Relaxed structures from a DFT study of these cases:
- an N dangling bond (backed by three Ga) with S in place of the N near the interface of HfO2 on GaN(0001)
- an N dangling bond (backed by three Ga) near the interface of HfO2 on GaN(0001)

They can include metastable forms and reference structures, such as a clean host or a free molecule. Learned potentials proposed many of the starting structures, and made any amorphous part.

A periodic cell (Ga75H3Hf36N74O73S), relaxed in HSE06:
262
Lattice="11.4785 0 0 -0.4415 11.47 0 0.3635 -0.1144 23.3649" pbc="T T T"
N 6.715 0.407 0.097
N 8.964 2.544 0.09
N 5.78 3.312 0.098
N 2.599 3.955 0.116
N 4.85 6.397 0.139
N 1.831 7.015 0.144
N 10.277 7.88 0.094
N 0.995 10.251 0.117
N 0.569 1.577 0.184
N 11.05 4.698 0.153
N 6.984 8.668 0.214
N 4.154 9.345 0.245
N 9.339 10.89 0.341
N 3.657 0.956 0.38
Ga 4.399 4.549 0.716
Ga 0.568 8.435 0.699
Ga 8.821 9.05 0.738
Ga 8.492 0.796 0.785
Ga 10.737 2.9 0.81
Ga 7.537 3.617 0.846
Ga 1.317 5.239 0.813
Ga 10.005 6.119 0.85
Ga 2.784 10.588 0.783
Ga 5.375 1.585 0.891
Ga 2.247 2.186 0.9
Ga 3.527 7.607 0.907
Ga 5.828 10.092 0.864
Ga 6.503 6.966 0.984
Ga -0.336 11.375 0.995
N 4.457 4.557 2.725
N 0.519 8.379 2.712
N 8.886 9.113 2.736
N 8.472 0.737 2.761
N 5.378 1.518 2.823
N 2.272 2.243 2.837
N 10.682 2.986 2.792
N 7.58 3.775 2.79
N 1.373 5.303 2.776
N 9.801 6.087 2.784
N 3.579 7.608 2.835
N 5.827 9.961 2.816
N 2.728 10.652 2.776
N 6.666 6.846 2.86
N -0.371 11.401 2.892
Ga 6.717 0.257 3.444
Ga 3.607 0.962 3.42
Ga 8.92 2.503 3.429
Ga 5.792 3.312 3.415
Ga 2.708 4.041 3.411
Ga 11.101 4.776 3.421
Ga 8.031 5.568 3.406
Ga 4.882 6.314 3.443
Ga 1.799 7.093 3.413
Ga 10.234 7.884 3.397
Ga 7.137 8.659 3.433
Ga 4.057 9.406 3.418
Ga 0.983 10.124 3.436
Ga 9.315 10.894 3.419
Ga 0.509 1.734 3.467
N 6.708 0.225 5.384
N 3.605 0.976 5.37
N 0.503 1.747 5.408
N 8.908 2.509 5.387
N 5.808 3.295 5.364
N 2.712 4.051 5.37
N 11.098 4.802 5.382
N 8.019 5.579 5.365
N 4.914 6.339 5.384
N 1.816 7.099 5.374
N 10.221 7.872 5.362
N 7.136 8.635 5.381
N 4.05 9.392 5.374
N 0.956 10.144 5.389
N 9.329 10.911 5.373
Ga 8.469 0.721 6.025
Ga 5.376 1.496 5.979
Ga 2.28 2.255 5.989
Ga 10.667 3.027 6.042
Ga 7.582 3.793 5.994
Ga 4.479 4.558 6.001
Ga 1.382 5.318 6.014
Ga 9.783 6.09 6.01
Ga 6.686 6.854 6.008
Ga 3.585 7.616 6.006
Ga 0.498 8.368 6.027
Ga 8.898 9.136 6.031
Ga 5.811 9.908 6.01
Ga 2.724 10.661 6.004
Ga 11.098 11.423 6.003
N 5.387 1.483 7.916
N 2.281 2.259 7.932
N 7.589 3.79 7.946
N 4.491 4.561 7.94
N 2.718 10.666 7.949
N 11.538 -0.027 7.955
N 8.47 0.712 7.974
N 10.674 3.037 8.012
N 1.382 5.322 7.98
N 9.778 6.091 7.974
N 6.681 6.862 7.968
N 3.581 7.616 7.966
N 0.488 8.372 7.982
N 8.896 9.146 7.986
N 5.805 9.901 7.956
Ga 3.621 0.99 8.539
Ga 5.811 3.264 8.534
Ga 2.729 4.038 8.549
Ga 6.694 0.206 8.59
Ga 0.534 1.74 8.598
Ga 8.894 2.495 8.585
Ga 11.096 4.837 8.642
Ga 8.006 5.584 8.586
Ga 4.909 6.346 8.594
Ga 1.821 7.11 8.611
Ga 10.197 7.869 8.648
Ga 7.128 8.652 8.634
Ga 4.046 9.4 8.598
Ga 0.942 10.173 8.568
Ga 9.356 10.918 8.645
N 6.701 0.195 10.533
N 3.643 1 10.46
N 5.817 3.247 10.458
N 2.764 4.029 10.483
N 7.98 5.579 10.534
N 0.934 10.19 10.5
N 0.565 1.757 10.569
N 8.893 2.475 10.553
N 4.88 6.349 10.557
N 1.798 7.11 10.591
N 10.188 7.871 10.605
N 7.116 8.671 10.585
N 4.03 9.41 10.55
N 9.378 10.929 10.607
N 11.105 4.849 10.651
Ga 2.37 2.259 11.123
Ga 10.673 3.021 11.071
Ga 7.55 3.775 11.053
Ga 4.527 4.522 11.112
Ga 1.469 5.272 11.136
Ga 6.668 6.888 11.138
Ga 0.468 8.442 11.12
Ga 2.706 10.711 11.083
Ga 8.442 0.663 11.172
Ga 5.395 1.484 11.157
Ga 3.567 7.649 11.188
Ga 11.58 -0.027 11.257
Ga 9.701 6.113 11.301
Ga 8.879 9.151 11.34
Ga 5.772 9.934 11.267
O 10.594 2.79 12.919
O 7.522 3.677 12.921
O 4.808 4.23 12.936
O 2.066 5.269 12.943
H 8.857 9.239 12.895
O 2.491 11.03 12.86
O 5.358 1.276 12.956
O 2.5 2.388 13.014
O 6.411 6.901 12.977
O 0.631 8.625 12.991
O 0.326 0.086 13.126
O 8.303 0.613 13.092
O 9.257 6.231 13.074
O 3.394 7.865 13.069
O 5.638 9.925 13.125
Hf 8.818 2.469 13.911
Hf 1.543 7.05 13.889
Hf 0.695 1.938 13.981
Hf 6.448 5.108 14.069
Hf 3.905 0.835 14.158
Hf 5.142 8.046 14.176
Hf 3.358 4.353 14.332
Hf 1.22 10.203 14.335
O 4.713 6.042 14.603
Hf 6.867 11.098 14.625
O 11.448 5.991 14.679
Hf 9.441 6.189 15.011
O 6.815 9.016 14.975
O 1.868 0.814 15.148
O 8.988 4.099 15.058
O 1.499 3.418 15.193
O 3.073 10.465 15.156
O 10.461 1.848 15.361
O 3.974 2.544 15.445
O 2.429 5.913 15.42
O 5.55 0.406 15.533
O 7.731 1.705 15.499
O 7.442 6.295 15.548
O 1.459 8.287 15.467
O 6.019 4.104 15.758
O 11.328 10.168 15.806
O 8.542 10.745 15.86
O 4.285 8.393 16.095
O 9.682 7.946 16.232
Hf 0.709 4.952 16.319
Hf 10.722 0.192 16.67
Hf 6.005 2.241 16.682
Hf 7.841 8.89 16.65
Hf 4.181 10.403 16.84
Hf 9.387 3.163 16.917
O 10.004 5.268 16.858
Hf 2.521 2.232 17.034
Hf 2.979 7.143 16.992
O 6.225 10.21 17.113
Hf -0.002 8.595 17.192
O 4.645 5.86 17.304
O 2.423 4.358 17.385
Hf 6.665 5.472 17.384
O 0.757 6.603 17.479
O 0.852 1.2 17.553
O 7.545 3.482 17.556
O 11.415 3.591 17.59
O 3.556 0.54 17.688
O 2.049 8.918 17.849
O 6.865 7.523 17.854
O 9.813 1.451 18.036
O 4.426 2.861 18.081
O 10.595 10.223 18.186
O 6.105 0.967 18.345
O 8.158 9.593 18.663
Hf 3.823 4.76 18.812
O 8.442 5.885 18.838
O 4.413 9.848 18.827
Hf 10.414 5.683 18.853
O 3.102 6.765 19.062
O 10.583 7.704 19.083
Hf 6.349 10.627 19.145
Hf 11.534 2.264 19.182
O 5.886 4.836 19.212
O 2.192 2.658 19.33
Hf 4.291 1.221 19.6
O 10.061 3.738 19.586
Hf 7.79 7.637 19.69
Hf 2.84 8.948 19.701
Hf 9.617 10.492 19.945
O 11.375 0.583 20.32
O 2.286 10.717 20.342
O 8.329 0.173 20.428
O 6.402 9.018 20.468
O 1.498 5.088 20.641
O 5.667 0.101 20.716
O 5.508 2.541 20.699
O 1.361 7.894 20.862
O 9.028 8.697 20.931
O 3.979 4.741 20.978
O 10.249 5.883 21
Hf 6.186 4.429 21.115
O 6.721 6.535 21.074
O 3.972 7.973 21.14
O 7.928 3.321 21.192
O 11.677 2.897 21.265
Hf 10.851 7.848 21.268
O 11.115 9.887 21.264
O 2.943 1.472 21.363
Hf 2.151 3.341 21.442
Hf 2.664 6.453 21.425
Hf 7.053 1.35 21.496
Hf 1.42 -0.046 21.618
Hf 9.952 3.934 21.615
Hf 5.741 8.082 22.055
H 3.97 0.945 22.727
H 9.821 10.763 22.698
S 8.356 5.508 23.272
